DFT results

Pt₇Ga₂Sn (I4/mmm, no. 139)
functional: HSE
calculated band gap E_g: 0.00 eV

Ir₂CuO₆ (P4₂/mnm, no. 136)
functional: AM05
D(E) averaged from about 0.4 eV below to about 0.4 eV above E_F: 0.675 states/eV per atom

ordered Ta₀.₂₅Nb₀.₇₅P (Cm, no. 8)
functional: PET-OMAD-S (machine-learned potential)
bulk modulus B_0: 172 GPa

monoclinic gadolinium(III) oxide, tantalum replacing gadolinium (site 1 of 3), 1/12 substitution
functional: GGA-PBEsol
total spin moment per cell: 75 μ_B
largest atomic spin magnetic moment: 6.799 μ_B

In₂AlP₃ (P3m1, no. 156), cadmium replacing indium (site 3 of 4), 1/16 substitution
functional: r²SCAN
remark: doubtful: the moment doesn't fit the electron count, so bands are partly filled on this k-mesh
total spin moment per cell: 0.556 μ_B
largest atomic spin magnetic moment: 0.081 μ_B

(0 0 1) Mg₂PdSn₂ surface (I4₁/amd, no. 141), 14.7 Å slab
functional: r²SCAN
calculated band gap E_g: 0.00 eV

thallium manganese chloride (Pnma, no. 62)
functional: r2SCAN+rVV10
volume per atom: 24.4 Å^3/atom

titanium trisulfide (Cmcm, no. 63), nanosheet, 1-layer-thick film
functional: PBEsol+DMFT
maximum dynamically screened moment of a d shell in the paramagnetic state: 0.000 μ_B
largest instantaneous d-shell moment m_inst: 1.485 μ_B

Zr₃Pd₂Zn (P4mm, no. 99), neutral vacancy on the palladium sublattice (13-fold site), 24-atom simulation cell
functional: r²SCAN
mean radial displacement of the defect's first coordination shell (positive outward): -0.043 Å
maximum host-atom displacement: 0.155 Å

Ta2NiS4 (P-3m1), sheet, 1 layer
functional: LDA
net magnetization: 0.00 μB per atom

(0 1 0) K₂TlBr₃ surface (Immm, no. 71), 9.8 Å slab
functional: r²SCAN
electron affinity: 1.63 eV

Ge3Si7C2 (P3m1), neutral Si vacancy (site 7 of 7), 48-atom cell, from the pure elements
functional: r²SCAN
formation enthalpy: 2.99 eV

K₂IrO₄ (C2/m, no. 12), neutral vacancy on the iridium sublattice, 28-atom supercell, elemental reference states
functional: OFR2
remark: doubtful: it includes the strain energy of another functional's geometry
formation enthalpy: 7.33 eV

ordered Cd₀.₁₂₅Zn₀.₈₇₅S (Pm, no. 6), selenium replacing sulfur (site 6 of 8), 1/16 substitution
functional: HSE
calculated maximum bandgap in the neighbourhood of the Fermi energy: 2.904 eV
calculated HOMO-LUMO gap: 2.904 eV

KAgRuCl₆ (P312, no. 149)
functional: HSE
remark: doubtful
calculated maximum bandgap in the neighbourhood of the Fermi energy: 1.449 eV

(0 1 0) TiSiGe surface (Fdd2, no. 43), 8.6 Å slab
functional: LDA
E_vac − E_F: 3.99 eV